DFT (PBEsol) predicts that MgRbH2F [P4/mmm, No. 123] (+1.5% uniaxial strain parallel to [110]) has a volume of 13.6 Å^3/atom.

PBEsol+D3 predicts that 2H-AlP has a volume of 20.5 Å^3/atom.

MACE-MPA-0+D3(BJ) (machine-learned potential) gives Mo3S3Se2Te [Cm, No. 8] (ε_biax = +0.75% in the (001) plane) a volume of 20.0 Å^3/atom.

optPBE-vdW predicts that CdAg2SiS4 [I-42m, No. 121] has a volume of 23.1 Å^3/atom.

optB88-vdW gives Ni4TaHfSi4 [Cmmm, No. 65] (at a pressure of 20 GPa) a volume of 12.2 Å^3/atom.

DFT-LDA predicts that LuSr2PO6 [Fm-3m, No. 225] (initial space group: Fm-3m) has a volume of 11.4 Å^3/atom.

DFT (PBEsol) predicts that Pb2SnSSe2 [P-3m1] (-1% biaxial strain in the (10-10) plane) has a volume of 26.5 Å^3/atom.

r2SCAN meta-GGA predicts that ZnMgO2 [P4/mmm, No. 123] (at a pressure of 15 GPa) has a volume of 8.9 Å^3/atom.